With DFT-PBEsol, we obtain for a slab cut parallel to the (001) plane of Ru2Al3 (roughly 7 Å in thickness, outermost Al sites occupied by Ge) a mean distance to the closest neighbouring atom of 2.570 angstrom, a separation of the outermost nuclei along the surface normal of 5.676 angstrom and a distance from a substituent to the closest unsubstituted atom of the slab of 2.552 angstrom. Calculations on the hexagonal close-packed Lu (0001) surface (8.2 Å thick) with DFT-PBE yield a mean distance to the closest neighbouring atom of 3.369 angstrom, a distance between the top and bottom atomic planes of the slab of 5.381 angstrom and a shortest interatomic distance of 3.369 angstrom. Calculations on the NaNbSeS (11-20) surface in P-6m2 (3.4 Å thick) with DFT (LDA) yield a mean distance to the closest neighbouring atom of 2.539 angstrom, a distance between the top and bottom atomic planes of the slab of 2.085 angstrom and a shortest interatomic distance of 2.412 angstrom. With DFT-r2SCAN, we obtain for the (010) surface of CdZnTe2 in Cm (6.6 Å film) a mean distance to the closest neighbouring atom of 2.658 angstrom, a distance between the top and bottom atomic planes of the slab of 4.929 angstrom and a shortest interatomic distance of 2.582 angstrom. Calculations on a (010) film of SnSiO4 (about 10 Å thick ({110} on the underlying tetragonal axes), with Se for the outermost O) with DFT-PBE yield a mean distance to the closest neighbouring atom of 1.914 angstrom, a separation of the outermost nuclei along the surface normal of 10.49 angstrom and a distance from a substituent to the closest unsubstituted atom of the slab of 2.502 angstrom. Calculations on the MoSBr (001) surface in F-43m (15.1 Å thick) with DFT-PBE yield a mean distance to the closest neighbouring atom of 2.479 angstrom, a distance between the top and bottom atomic planes of the slab of 12.92 angstrom and a shortest interatomic distance of 2.310 angstrom. Calculations on the RuCo6 (100) surface in C2/m (7.8 Å thick) with DFT-PBEsol yield a mean distance to the closest neighbouring atom of 2.402 angstrom, a distance between the top and bottom atomic planes of the slab of 7.045 angstrom and a shortest interatomic distance of 2.376 angstrom. Calculations on the Fe5Co (010) surface in Cmmm (6.0 Å thick) with DFT-PBEsol yield a mean distance to the closest neighbouring atom of 2.413 angstrom, a distance between the top and bottom atomic planes of the slab of 3.961 angstrom and a shortest interatomic distance of 2.405 angstrom. Calculations on the (010) surface of CrZn2Te3 in Imm2 (19.8 Å film) with DFT-PBE yield a mean distance to the closest neighbouring atom of 2.656 angstrom, a distance between the top and bottom atomic planes of the slab of 18.08 angstrom and a shortest interatomic distance of 2.602 angstrom. Calculations on the vacancy-ordered double perovskite Cs2HfCl6 (110) surface (10.9 Å thick) with DFT-PBEsol yield a mean distance to the closest neighbouring atom of 2.680 angstrom, a distance between the top and bottom atomic planes of the slab of 10.68 angstrom and a shortest interatomic distance of 2.404 angstrom. With DFT-PBE, we obtain for the Mg2CdZnO4 (11-20) surface in P3m1 (8.4 Å thick) a mean distance to the closest neighbouring atom of 1.976 angstrom, a distance between the top and bottom atomic planes of the slab of 7.378 angstrom and a shortest interatomic distance of 1.880 angstrom. Calculations on the (001) surface of strontianite (SrCO3) (12.6 Å thick) with DFT-PBEsol yield a mean distance to the closest neighbouring atom of 1.537 angstrom, a distance between the top and bottom atomic planes of the slab of 11.21 angstrom and a shortest interatomic distance of 1.282 angstrom. With DFT-PBEsol, we obtain for the (100) surface of Sc2InAl2N5 in C2/m (13.2 Å film) a mean distance to the closest neighbouring atom of 2.036 angstrom, a distance between the top and bottom atomic planes of the slab of 12.14 angstrom and a shortest interatomic distance of 1.850 angstrom. With DFT-PBE, we obtain for the NbFeSb (110) surface in F-43m (6.3 Å thick) (remark: doubtful) a mean distance to the closest neighbouring atom of 2.493 angstrom, a distance between the top and bottom atomic planes of the slab of 4.506 angstrom and a shortest interatomic distance of 2.414 angstrom. With DFT-PBE, we obtain for the fluorite-type NiSi2 (111) surface (12.6 Å thick) a mean distance to the closest neighbouring atom of 2.336 angstrom, a distance between the top and bottom atomic planes of the slab of 10.76 angstrom and a shortest interatomic distance of 2.317 angstrom. Calculations on the L12 AuCu3 (111) surface (6.4 Å thick) with DFT-PBEsol yield a mean distance to the closest neighbouring atom of 2.572 angstrom, a distance between the top and bottom atomic planes of the slab of 4.357 angstrom and a shortest interatomic distance of 2.548 angstrom.